DFT results

Q: What does PBEsol ΔSCF on r²SCAN+rVV10 geometries give for a surface Zn atom (bonded to 3 O, and to Cl of the adsorbate; 0.1 Å above the adsorbate-free surface's top heavy atom) beside reacted SiMe3Cl (split into C3H9Si (on O) and Cl (on Zn)) on ZnO(10-10) (wurtzite, clean surface) (coverage 0.75 per nm²) (remark: its lab check passed, but had no case like this; other products may be lower)?
A: The Zn 2p3/2 BE shift from the substrate signal is 0.95 eV.

Q: What does HSE06 ΔSCF on r²SCAN+rVV10 geometries give for a surface Zn atom (bonded to 4 O; 2.5 Å below the adsorbate-free surface's top heavy atom) beside the adsorbed product of the step O-HfCl3* + H2O → O-HfCl2(OH)* + HCl (earlier: HfCl4 binds at O-H and loses Cl as HCl) on amorphous InGaZnO4 with a surface OH density of 6.9 nm⁻² (coverage 0.86 per nm²) (remark: its lab check passed, but had no case like this; one small patch, and a learned potential made the glass; the surface is metastable, as it has a lower form; the product may have lower forms)?
A: The Zn 2p3/2 BE shift from the substrate signal is 0.13 eV.